Calculated properties

r²SCAN molecular dynamics gives the recoil ejection of F from the surface of Si(100)-(2×1), with one Cl on each dimer atom, then modified (Cl replaced by F: 6.8 per nm²) (kick along the outward normal to the F atom, which has 1 F-Si bond to the surface and is outermost, 1.18 nm² cell at 0 K) (remark: this method missed its lab check on differences between elements' cohesive energies; from the kinematics of one elastic head-on hit from behind, so not a sputtering threshold) a lowest helium-ion bombardment energy capable of producing the threshold recoil of 11.8 eV, a lowest neon-ion bombardment energy capable of producing the threshold recoil of 6.79 eV, a lowest argon-ion bombardment energy capable of producing the threshold recoil of 7.77 eV, a lowest krypton-ion bombardment energy capable of producing the threshold recoil of 11.3 eV, a lowest xenon-ion bombardment energy capable of producing the threshold recoil of 15.4 eV and an incident e⁻ energy at the onset of ejection by direct momentum transfer of 55.7 keV.
HSE06 on r²SCAN+rVV10 geometries predicts that non-polar orthorhombic (Pbcn) Hf0.5Zr0.5O2 with Mn on 3.12% of the cation sites and compensating vacancies on 1.56% of the O sites (stress-free, one quasi-random Zr16Hf15MnO63 cell) (remark: not checked against measurements) has an energy relative to the polar orthorhombic Pca2_1 phase of 40.4 meV per formula unit.
r²SCAN + T-matrix and Boltzmann transport predicts that Hf on Si's site in β-Si3N4 (P63/m) (neutral, 1e20 defects/cm³, averaged over directions) (remark: this method missed its lab check; this method makes the pure crystal's conductivity far too high; a defect's relative effect may be much too large) has a lattice thermal conductivity suppression (1 − κL/κL,0) at room temperature of 73 %.
DD-PBE0 gives O vacancy in amorphous In–Ga–Zn–O with a cation ratio In:Ga:Zn of 5:1:6 (averaged over samples) (remark: a learned potential made the glass; not checked against measurements) a percolation barrier for migration, referenced to the deepest site, charge +2 of 1.28 eV.
binary-encounter-Bethe (BEB) theory on Hartree-Fock orbitals with an ωB97M-V threshold predicts that gaseous GeH2(NH2) (name: amidodihydridogermanium) (remark: not checked against measurements) has a ⟨σ_ion v⟩ for Maxwellian electrons at kT_e = 2 eV of 4.2e-16 m³/s, a ⟨σ_ion v⟩ for Maxwellian electrons at kT_e = 3 eV of 2.5e-15 m³/s, a ⟨σ_ion v⟩ for Maxwellian electrons at kT_e = 5 eV of 1.3e-14 m³/s and a ⟨σ_ion v⟩ for Maxwellian electrons at kT_e = 10 eV of 5.6e-14 m³/s.
HISS predicts that the W_Hf defect in ZrHfO4 (Pc) (net spin moment: 1 μB for charge -3, 0 μB for charge -4) (remark: such values missed their lab check) has a Franck–Condon relaxation energy in charge state -3 after a vertical transition from charge state -4 of 1.32 eV, a SHR in charge state -3, from the geometry of charge state -4 of 59, an effective phonon energy at charge -3, -3/-4 configuration coordinate of 18 meV, a Franck–Condon relaxation energy in charge state -4 after a vertical transition from charge state -3 of 0.87 eV, a SHR in charge state -4, from the geometry of charge state -3 of 42 and an effective phonon energy at charge -4, -3/-4 configuration coordinate of 15 meV.
r²SCAN + Landauer transport predicts that the Σ29 (423)[11-2] symmetric tilt grain boundary in fcc Ag (remark: this method missed its lab check) has a RA of 0.231 fΩ m², an average electron reflection coefficient of 16.8 % and a specific Landauer conductance (per unit area) of 0.7272 ×10¹⁵ S/m².
TASK on r²SCAN geometries predicts that ZnO (space group P63mc) with 2.08% Al occupancy of the Zn sites (8.8×10²⁰ Al atoms per cm³) (periodic neutral impurities, r2SCAN lattice of the undoped host, spin-orbit coupling neglected) (remark: the same calculation in HSE06 missed its lab check) has a Fermi energy EF above the valence-band maximum (VBM) of 3.016 eV, an absorption-edge blueshift of 1.068 eV, an electron optical mass of 0.433 m₀ and an unscreened Drude plasma energy of 1.68 eV.
a collision-limit estimate on ωB97M(2)//PBE0-D3(BJ) predicts that the gas-phase reaction [MgBr2]2 → 2 MgBr2 (remark: not checked against measurements) has a common logarithm of an upper bound on the high-pressure-limit rate constant in s⁻¹ at 200 °C of -0.4, a common logarithm of an upper bound on the high-pressure-limit rate constant in s⁻¹ at 300 °C of 2.6 and a common logarithm of an upper bound on the high-pressure-limit rate constant in s⁻¹ at 400 °C of 4.7.
r²SCAN-D4//ωB97X-D3(BJ) predicts that the reactant complex of the gas-phase reaction MoH2Cp2 + C6H5OH → MoH(OC6H5)Cp2 + H2 (singlet; second reactant: a molecular model of a phenolic hydroxyl; surface modeled: an oxidised carbon mask, or a resist) (remark: not checked against measurements) has a relative enthalpy at 298 K (vs. separated reactants) of -36.7 kJ/mol.
transition-state theory on ωB97M-V//r²SCAN+rVV10 gives the reaction O-H* + Mo(MeCp)(CO)2(NO) → O-Mo(CO)2(NO)* + MeCpH (Mo(MeCp)(CO)2(NO) = dicarbonyl(methylcyclopentadienyl)(nitrosyl)molybdenum) on methyl-functionalized amorphous SiO2 (model of SiOCH) with 2.8 Si-CH3/nm² and 1.4 OH/nm² (1.45 nm² surface unit cell, gas-phase pressure of 10 Pa) (remark: r2SCAN+rVV10 missed its lab check on sticking probabilities; one patch of a glass that a learned potential made; the slab may have a lower form) a lg(r_net / s⁻¹) per site, competing pathways excluded, T = 150 °C of -11.0, a lg(r_net / s⁻¹) per site, competing pathways excluded, T = 250 °C of -9.0, a lg(r_net / s⁻¹) per site, competing pathways excluded, T = 350 °C of -7.8 and a lg(r_net / s⁻¹) per site, competing pathways excluded, T = 450 °C of -7.0.
GGA-PBEsol predicts that the GaAs(110)-supported Al_5 cluster (bare support) (most favorable adsorption geometry found, cluster unreacted with the surface) (remark: the same calculation in r2SCAN+rVV10 missed its lab check; the flat form isn't level) has an energy gain per atom on clustering of isolated adatoms (positive if clustering is favourable) of 0.56 eV, a per-atom energy with the bulk metal as zero of 0.73 eV, a binding energy per atom relative to free atoms (positive = bound) of 3.08 eV and an energy to split into supported clusters of 3 and 2 atoms of 1.21 eV.